r2SCAN+rVV10 with HSE06 band edges + a hydrogenic model with r2SCAN's band mass gives Ge_Al in GaAlSb2 (space group P-4m2, No. 115) (alloy with an ordered atomic arrangement) (remark: spin-orbit coupling matters here, and is left out; not converged with the cell's size; this method missed its lab check) a donor level (+/0) above Ev of 1.08 eV and a donor ionization energy (+/0) of 0.01 eV.

LAK on r2SCAN geometries predicts that an O atom (bonded to 2 In and 1 Ga at 1.84 to 2.14 Å) in amorphous oxide with a metal composition of In:Ga:Zn = 3:2:1 (quenched sample no. 6, free of defects) (remark: such values missed their lab check; a learned potential made the glass) has a ¹⁷O quadrupole coupling constant (C_Q) of 5.17 MHz.

r2SCAN meta-GGA predicts that N_O in rock salt magnesium monoxide (M_tot = 1 μ_B at q = +4, M_tot = 0 μ_B at q = +3) (remark: it has rearranged away from the named sites; the spin is unsure; an unsure charge correction; one charge would lose its carrier to a band) has a mass-weighted atomic displacement between the relaxed +4 and +3 charge states of 1.52 amu^½ Å and a maximum displacement of any atom between the q = +4 and q = +3 geometries of 0.20 Å.

r2SCAN meta-GGA predicts that the rearranged defect that replaces one Ti with B in titanium monosilicide (TiSi) (space group Pnma, No. 62) has a relaxation volume V_rel calculated with a supercell of 192 lattice sites of -5.8 Å3, a shortest defect–Si distance of 2.02 Å and a Bader charge on the B point-defect atom of -1.91 e.

HSE06-D3(BJ)//r2SCAN+rVV10 predicts that the etch step (*C)3Si• + FNO(g) → (*C)3SiF + NO(g) (the dangling bond taking F from FNO) on 4H-SiC(0001), with one H on each top Si atom (0.98 nm² cell) (remark: not checked against measurements; on the hexagonally stacked one of this polytype's two terraces) has an energy of the separated products relative to the separated reactants of -3.86 eV and an E_des of the gaseous product of 0.11 eV.

rev-vdW-DF2//r2SCAN+rVV10 gives the reaction Ge-H* + SiH(NMe2)3 → Ge-SiH(NMe2)2* + HNMe2 (ligand exchange on a hydrogen-ended surface) on H-saturated Ge(100)-(2×1) dimer surface, one H per dimer atom (surface cell area 1.28 nm²) (remark: not checked against measurements; includes a rearrangement after desorption) an overall activation energy, largest rise from any state to a later one, with desorption included of 0.69 eV.

HSE06 hybrid DFT gives N on Si's site with added H near the interface of Si4O5N2 on Si(001) (2.1 Å into the Si from interface 1) (remark: one site in one model; one charge is only metastable; the passivant doesn't stay bonded at the defect; the defect moves or rebonds away from this site; includes a wider rearrangement of the stack; its rebonding leaves an atom further out short of a bond; its depth differs with its charge; this method missed its lab check) a 0/-1 CTL with respect to the VBM of Si of 2.50 eV.

DFT (PBEsol) predicts that Ta substituting for Si at the coincidence interface of Si-terminated CoSi2(111) with Ta-terminated WC-type TaN(0001) (one solute atom per 0.86 nm², matched at 7:12 surface cells, rotated by 10.9°, TaN strained by -2.2% and -2.2%) (remark: the same calculation in r2SCAN missed its lab check; an idealized interface, with no sites tried inside the TaN; the conductor would break within itself first) has a Rice-Wang change in work of separation per solute atom, solute on the TaN fracture surface (negative if embrittling) of 4.07 eV.

HISS gives near-interface N vacancy in HfO2/GaN(0001) (4.1 Å into the GaN from interface 1, the Ga face, (0001), of GaN against HfO2, at a site bonded to 4 Ga, Fermi level at the VBM of GaN, against N2 molecules) (remark: one site in one model; not checked against measurements) a formation energy of the +3 charge state of -0.91 eV, a formation energy of the +2 charge state of 0.13 eV, a formation energy of the +1 charge state of 1.05 eV, a formation energy of the 0 charge state of 4.62 eV and a formation energy of the -1 charge state of 8.16 eV.

PW6B95-D3(BJ)//ωB97X-D3(BJ) gives the gas-phase abstraction Al(CH3CH(CH3)O)(CH3)2 + Br → Al(CH3CH(CH3)O)(CH2)(CH3) + HBr a H(products) − H(reactants) at 298 K of 51.0 kJ mol⁻¹.

DFT (PBEsol) predicts that C atom migration along the coincidence-matched Ir(111)/TiN(111) heterointerface with Ti-terminated TiN (domain-matched at 16:13 surface unit cells, 13.9° twist, TiN carrying strains of 0.8% and 0.8%) (remark: the same calculation in r2SCAN missed its lab check; an idealized interface) has a barrier to interstitial diffusion of C along [-101] of 2.71 eV and a barrier to interstitial diffusion of C along [1-21] of 2.71 eV.

LAK on r2SCAN geometries predicts that InSb (F-43m) with Cd on 6.25% of the In sites (9.0×10²⁰ cm⁻³) (periodic array of neutral dopants, at the undoped r2SCAN+rVV10 lattice, no spin-orbit coupling) (remark: not checked against measurements) has an EV − EF (undoped host with the same number of holes in jellium) of 0.303 eV.

HISS predicts that an O vacancy plus F close to the interface between Al2O3 and the (110) face of In0.5Ga0.5As (0.3 Å from Al2O3/In0.5Ga0.5As interface 1 on the upper (110) face of In0.5Ga0.5As, within the amorphous Al2O3) (remark: one site in one model; shallow levels aren't counted) has a thermodynamically stable charge state for all Fermi levels in the In0.5Ga0.5As gap of 1 e.

r2SCAN meta-GGA gives an O atom (bonded to 3 In; 3.81 Å from the defect) at two interstitial H from a split H2 (charge 0; as one H on metal and a hydroxyl; the metals nearest to either H are In at 1.8 Å, Ga at 2.6 Å, In at 2.7 Å, In at 2.7 Å and In at 2.8 Å) in amorphous InGaO_x (In/Ga = 2/1) (remark: not checked against measurements; a learned potential made the glass; with the core hole its sign may differ) an initial-state oxygen 1s core-electron binding energy minus its mean value in the film without defects of 0.07 eV and an initial-state O 1s core-level binding energy shift relative to the same atom in the defect-free structure of 0.05 eV.

HSE06 hybrid DFT predicts that the V_Al-Ge_Al complex in wurtzite aluminium nitride (space group P63mc, No. 186) (charge 0, spin 1, about C1 symmetry, nucleus: Al with 4 N at 1.87 to 1.89 Å, 1.87 Å from the atom with the most spin, the lower in isotropic coupling's size of 2 such) (remark: the isotropic part lacks core polarization) has an isotropic hyperfine parameter a for ²⁷Al of -13.7 MHz and a ²⁷Al anisotropic hyperfine constant b (A∥ = a + 2b) of 0.64 MHz.

HISS predicts that an In dangling bond (backed by two P and one O) with added H near the interface of HfO2 on In-terminated InP(001) (1.0 Å into the InP from interface 2, the lower cation-terminated (001) face of InP against HfO2) (remark: one site in one model; a lower structure may be missing; a form with H as a separate proton is probably lower; not checked against measurements) has an energy released on binding a free H atom when EF lies at the top of the InP valence band of 0.36 eV.

r2SCAN+rVV10 predicts that an isolated C atom on free-standing pristine single-layer 1H-WS2 (at a site where it displaces an atom of the sheet) (remark: bonds of the sheet break open) has a d⊥ from the sheet midplane of 1.21 Å, a distance to the defect center projected onto the sheet plane of 1.84 Å, a shortest distance between the guest C and the S atoms of the sheet of 1.63 Å and a shortest distance between the guest C and the W atoms of the sheet of 2.18 Å.

DFT (PBEsol) predicts that polar orthorhombic Hf0.25Zr0.75O2 (space group 29) with a cation-site Ti fraction of 3.12% (no applied stress, Zr24Hf7TiO64 quasirandom supercell (one configuration), homogeneous reversal via polar-spacer layer interchange) (remark: not checked against measurements) has an energy difference between the reversed and initial states at fixed dopant positions of 0.7 meV per formula unit and a spontaneous polarisation along c, taken as half the switched charge of 54.2 μC cm⁻².

DFT (PBEsol) gives the band of the Si-N stretch of NH2 bonded to Hf and Si (2 modes per cell) at the reacting site after the step N-HfCl(NH2)2* + NH3 → N-Hf(NH2)3* + HCl (earlier: HfCl4 binds at N-H and loses Cl as HCl, then NH3 replaces the grafted group's Cl with NH2, releasing HCl (twice)) on β-Si3N4(0001) with NH2 and NH coverages of 6.0 and 6.0 nm⁻² (1.5 nm² supercell) (remark: the product may have lower forms) an average length of the stretching bonds of 1.772 Å.

RPBE//r2SCAN+rVV10 predicts that the reaction HF(g) → F(surface) + 1/2 H2(g) on F/HfN(100) with 4.9 F atoms nm⁻² adsorbed on the originally clean surface (surface unit cell of 0.81 nm²) (remark: not checked against measurements; r2SCAN+rVV10's magnetism here may be an artefact) has a coverage-averaged reaction energy, 0 → this coverage of -2.23 eV.

PBEsol on rescaled r2SCAN geometries predicts that O bound to the Ti vacancy in TiTaN2 (space group I41/amd, No. 141) (remark: not checked against measurements; the real crystal is probably full of vacancies, unlike this ideal one) has a base-10 logarithm of the number of vacancies per host atom needed to bind half of the oxygen atoms at 100 °C of -17.0, a base-10 logarithm of the number of vacancies per host atom needed to bind half of the oxygen atoms at 400 °C of -9.9 and a base-10 logarithm of the number of vacancies per host atom needed to bind half of the oxygen atoms at 800 °C of -6.6.

HISS predicts that an O monovacancy close to the am-SiO2/beta-Ga2O3(-201) heterointerface (1.2 Å into the β-Ga2O3 from interface 2, at a site bonded to 3 Ga + 1 Si) (remark: one site in one model; shallow levels aren't counted) has a preferred charge state for Fermi level at VBM (β-Ga2O3) of 2 e and an equilibrium charge state for EF at EC of β-Ga2O3 of 0.00 e.

LAK on r2SCAN geometries gives a Zn atom (bonded to 4 O; 2.37 Å from the defect) at interstitial H (charge -1; as a hydroxyl; nearest metals Zn at 2.4 Å, Zn at 2.4 Å, In at 2.6 Å, In at 2.7 Å and Zn at 2.7 Å) in amorphous InZnO_x (In/Zn = 1/2) (remark: such values missed their lab check; a learned potential made the glass; it may ionize in a larger cell; metals trap two of the electrons, and in HSE06 such forms are almost never as stable as charge +1; includes a lasting rearrangement of the glass) a C_Q(⁶⁷Zn) of 20.3 MHz.

r2SCAN meta-GGA gives a Zn atom (neighbours O at 1.88, 1.92 and 1.94 Å; H at 1.85 Å; nearest metal Ga at 2.88 Å; 1.85 Å from the defect) at an O vacancy holding one H (charge +1; as H on metal; the missing O was bonded to 1 In and 2 Zn; nearest metals Zn at 1.9 Å, Zn at 2.0 Å, In at 2.1 Å, In at 3.3 Å and Ga at 3.4 Å) in amorphous oxide with a metal composition of In:Ga:Zn = 3:1:2 (remark: not checked against measurements; a learned potential made the glass; without the cell's charged background, about 0.2 eV higher per unit of positive charge; with the core hole its sign may differ) an initial-state zinc 1s core-electron binding energy minus its mean value in the film without defects of 0.73 eV and an initial-state Zn 1s core-level binding energy shift relative to the same atom in the defect-free structure of 1.12 eV.

HSE06 hybrid DFT predicts that Ni_La in A-lanthanum sesquioxide (charge +1, spin 2, about Cs symmetry, nucleus: Ni with 4 O at 1.86 to 1.93 Å, part of the defect and with the most spin) (remark: not checked against measurements; a lower, rearranged state exists) has a ⁶¹Ni quadrupole coupling constant of -38.0 MHz and a nuclear quadrupole coupling asymmetry η of 0.13.

TASK on r2SCAN geometries predicts that SiGe:Cd (F-43m, N_Cd = 3.7×10²⁰ cm⁻³, 1.56% of Ge sites) (ordered alloy, periodically repeated neutral dopants, lattice constants fixed at the undoped r2SCAN values, no SOC) (remark: not checked against measurements; its carriers are neither clearly free nor bound; the valence band edge is ill-defined) has a shift of the lowest minority-spin VBM-derived level upon doping of -0.314 eV, a spectral weight of the lowest minority-spin level formed by the splitting of the top of the valence band of 38 %, a doping-induced energy shift of the second-lowest VBM sublevel, minority spin of 0.314 eV and a share of the valence-band-edge spectral weight in its second-lowest split component (minority spin) of 60 %.

LC-ωPBE-D3(BJ)/SMD//B3LYP-D4 gives the SiH3-SiH3 silicon cluster model with its Si-Si bond oxidized by H2O2 in aqueous solution (2 additional explicit waters, etchant concentration 1 mol L⁻¹, via a stepwise oxidation mechanism, not the lowest route located) (remark: this method missed its lab check; a structure keeps a stray imaginary mode) an effective activation Gibbs energy at 25 °C (maximum rise above the lowest preceding minimum, reactants included) of 134.3 kJ mol⁻¹.

RPBE//r2SCAN+rVV10 predicts that tungsten (110) surface, bare before adsorption, with 7.1 × 10¹⁴ N atoms/cm² adsorbed (surface unit cell of 0.85 nm²) (remark: r2SCAN+rVV10 missed its lab check on level shifts) has a work function Φ of 5.08 eV and a work-function difference, modified minus unmodified surface of 0.44 eV.

LAK on r2SCAN geometries predicts that an O atom (bonded to 2 Ga and 1 Zn; 3.39 Å from the defect) at an O vacancy holding two H (charge +2; as one H on metal and a hydroxyl; the missing O was bonded to 2 Ga and 1 Zn; nearest metals Ga at 1.8 Å, Ga at 1.9 Å, Zn at 3.2 Å, Ga at 3.4 Å and Ga at 3.5 Å) in amorphous GaZnO_x (Ga/Zn = 2/1) (remark: such values missed their lab check; a learned potential made the glass) has a ¹⁷O quadrupole coupling constant (C_Q) of 5.16 MHz.

rev-vdW-DF2 predicts that a parallel-oriented AlSe-on-PtSe2 heterobilayer (GaSe-type AlSe), AbC-AbbA (stacking listed bottom to top, anions in uppercase, layers strained to a common in-plane lattice constant) (remark: not checked against measurements) has an electrostatic potential step Δφ across the slab (vacuum above minus below) of 282.9 mV, an interlayer shear mode frequency in the rigid-layer approximation of 16.6 cm⁻¹ and an interlayer breathing frequency ωLB in the rigid-layer model of 25.8 cm⁻¹.

RPBE on r2SCAN geometries predicts that vacancy-assisted K migration in titanium(IV) carbide (TiC) (space group Fm-3m, No. 225) (Ti-substitutional, in a pair with V_Ti, rich limits at Δμi = 0 or zero vacancy formation energy, whichever is reached first, without other compounds) (remark: the same calculation in r2SCAN missed its lab check; an upper bound; a lower path may be missing; diffusion in real samples may be far faster) has a Q with thermal equilibrium vacancies (Ti-rich limit) of 4.64 eV and a Q with thermal equilibrium vacancies (C-rich limit) of 4.14 eV.

r2SCAN+rVV10 predicts that an F atom (bonded to C, and to Mo of the surface; one of 2 alike) of intact adsorbed CF3 on bare Mo(110) (coverage 0.89 per nm²) has a bond distance R(F–C) of 1.44 Å, an adsorbate–substrate bond distance d(F–Mo) of 2.36 Å and a perpendicular height above the outermost heavy atom of the adsorbate-free substrate of 2.3 Å.